Cd1 Li1 Na1 O2 [No. 156]
functional: r2SCAN meta-GGA
electron effective mass m*: 0.31 m_0

Cd1 Mg5 O12 Te2 [No. 1]
functional: r2SCAN meta-GGA
electron effective mass m*: 0.40 m_0

Hg2 Mg1 Mn1 Te4 [No. 121]
functional: r²SCAN+rVV10
electron effective mass m*: 0.14 m_0

Br6 Cd1 Mn2 [No. 162]
functional: r²SCAN+U+rVV10
electron effective mass m*: 0.45 m_0

I3 Na1 Sn1 [No. 44]
functional: r²SCAN+rVV10
electron effective mass m*: 0.21 m_0

As1 S3 Tl3 [No. 160]
functional: r²SCAN+rVV10
electron effective mass m*: 0.43 m_0

Ag1 Bi1 Br6 Rb2 [No. 225]
functional: r²SCAN+rVV10
electron effective mass m*: 0.30 m_0

Ba2 O6 Pt1 Ti1 [No. 225]
functional: r2SCAN meta-GGA
electron effective mass m*: 0.41 m_0

Lu2 O2 S1 [No. 164]
functional: r2SCAN meta-GGA
electron effective mass m*: 0.67 m_0

Br2 Mo1 O2 [No. 9]
functional: r²SCAN+rVV10
electron effective mass m*: 1.07 m_0

As1 Cd1 Na1 [No. 62]
functional: r²SCAN+rVV10
electron effective mass m*: 0.03 m_0

Mg1 S4 Sr1 [No. 97]
functional: r2SCAN meta-GGA
electron effective mass m*: 0.54 m_0